1. Zr$_{4}$ZnInC$_{2}$ [No. 187]: r²SCAN V/N 17.7 Å³/atom
2. Ag$_{4}$CuIn [No. 123], (110) facet, 4.2 Å thin film: r²SCAN (remark: doubtful) DOS within ~0.2 eV of E$_{F}$ 0.384 states/eV per atom